[HSE06] Bi4Sn2In5 (001) surface (P2/m, monoclinic), t_film = 11.0 Å: computed band gap = 0.0 eV
[HSE06] ZnCoMn2 (110) surface (F-43m, cubic), t_film = 8.0 Å: magnetic moment per atom = 2.4 μ_B/atom
[HSE06] BiAu2Sr2 (P4/mbm, tetragonal), Pt dopant on an Au site, 1 out of 12: electronic DOS in a window of about ±0.4 eV centered on the Fermi energy = 0.434 states/eV per atom
[SevenNet-l3i5 (machine-learned potential)] pyrochlore Sc2Si2O7: ΔE_f = -3.1 eV atom⁻¹
[r2SCAN] La3Rh2Pt7 (C2/m), neutral Pt vacancy (6-fold site), 36-atom cell: average outward relaxation of the first-neighbor shell around the defect = 0.004 Å, displacement d_max of the most displaced host atom = 0.054 Å
[HSE12s] Ga2RuHf6 (P-62m, hexagonal): electronic DOS in a window of about ±0.4 eV centered on the Fermi energy = 0.772 states/eV per atom
[HSE06] BiSeO3Cl (P2_12_12_1, orthorhombic), Sb dopant on a Se site, 1 out of 4: computed largest energy gap near the Fermi level = 2.746 eV, computed occupied-unoccupied gap = 1.594 eV, net spin magnetization integrated over the cell = 1 μB, highest spin magnetic moment among all atomic sites = 0.167 μB
[LDA] Ni2Co2GeSi3 (110) surface (Fmm2, orthorhombic), t_film = 4.4 Å: electronic DOS in a window of about ±0.2 eV centered on the Fermi energy = 0.857 states/eV per atom, highest spin magnetic moment among all atomic sites = 0.000 μB